Calculated properties

UNi2As2 (100) surface in P4/nmm, tetragonal, 4.1 Å slab by BEEF-vdW (remark: doubtful: it includes the strain energy of another functional's geometry) => surface energy 0.85 J/m2
Sr2Ag3In6 (10-10) surface in P-62m, hexagonal, 7.3 Å slab by HSE06 hybrid DFT (remark: doubtful: it includes the strain energy of another functional's geometry) => surface energy 0.70 J/m2
AgIn3 (11-20) surface in P-6m2, hexagonal, 6.5 Å slab by PET-MAD-S 1.6 (machine-learned potential) (remark: doubtful: the cells may differ in a second way, such as a distortion that only some of them made, so their differences needn't come from the stated change) => surface energy 0.40 J/m2
Hf2PdNi3Al2 in P3m1, (11-20) surface, 4.1 Å film by r2SCAN+rVV10 => surface energy 2.30 J/m2
Zr2Cu (110) surface in I4/mmm, tetragonal, 11.3 Å slab by r2SCAN meta-GGA => surface energy 1.84 J/m2
Sr2CN2F2 (11-20) surface in P-3m1, trigonal, 8.0 Å slab by r2SCAN meta-GGA => surface energy 0.61 J/m2
YScTe (100) surface in P4/nmm, tetragonal, 12.6 Å slab by PET-OMat-S (machine-learned potential) => surface energy 0.82 J/m2
MgAg2GeO4 (100) surface in I-4, tetragonal, 12.5 Å slab by HSE12s (remark: doubtful: it includes the strain energy of another functional's geometry) => surface energy 1.05 J/m2
Ta3V2C5 (100) surface in C2/m, monoclinic, 17.7 Å slab by DFT (PBEsol) => surface energy 3.56 J/m2
Hf3Zr2CN4 in I4/mmm, (110) surface, 6.8 Å film by PET-OMAD-S (machine-learned potential) => surface energy 1.53 J/m2
InGaSb2 in Pmc21, (110) surface, 11.6 Å film by DFT-LDA (remark: doubtful: it includes the strain energy of another functional's geometry) => surface energy 0.51 J/m2
Pd3In in P63/mmc, (0001) surface, 11.3 Å film by HISS (remark: doubtful: it includes the strain energy of another functional's geometry) => surface energy 1.23 J/m2
Rh2Co4Pt (11-20) surface in R3m, rhombohedral, 6.5 Å slab by DFT (PBEsol) => surface energy 2.53 J/m2
inverse Heusler Fe2CoSi (110) surface, 3.9 Å slab by DFT (PBEsol) => surface energy 2.56 J/m2
BaLa2Co (11-20) surface in P-3m1, trigonal, 4.1 Å slab by DFT (PBEsol) => surface energy 0.78 J/m2
LiMoOsAl (110) surface in F-43m, cubic, 10.6 Å slab by HSEsol (remark: doubtful: it includes the strain energy of another functional's geometry) => surface energy 2.79 J/m2
BaHfWN4 in P21/m, (110) surface, 7.9 Å film by TPSS (remark: doubtful: it includes the strain energy of another functional's geometry) => surface energy 0.80 J/m2
Mn3Cu4Ge2 (10-10) surface in P-62m, hexagonal, 6.0 Å slab by HSE06 hybrid DFT (remark: doubtful: it includes the strain energy of another functional's geometry) => surface energy 1.02 J/m2
Hf3PtCu2Zn3 (10-10) surface in P-62m, hexagonal, 5.9 Å slab by PET-MAD-S 1.6 (machine-learned potential) => surface energy 2.29 J/m2
Ru4Ni3 (001) surface in C2/m, monoclinic, 22.8 Å slab by DFT-LDA (remark: doubtful: it includes the strain energy of another functional's geometry) => surface energy 3.27 J/m2
Pd2AsTe (11-20) surface in P-6m2, hexagonal, 9.9 Å slab by WC (remark: doubtful: it includes the strain energy of another functional's geometry) => surface energy 0.78 J/m2
Au3Cu2 (001) surface in Immm, orthorhombic, 7.5 Å slab by DFT (PBEsol) => surface energy 1.29 J/m2; vs expt.: Cu0.4Au0.6 (alloy): mean surface energy = 0.91 J/m² (1123 K)
Ti3S (110) surface in Cmcm, orthorhombic, 9.4 Å slab by WC (remark: doubtful: it includes the strain energy of another functional's geometry) => surface energy 2.40 J/m2
HfZrBi (110) surface in I4mm, tetragonal, 7.9 Å slab by MACE-MPA-0 (machine-learned potential) => surface energy 1.08 J/m2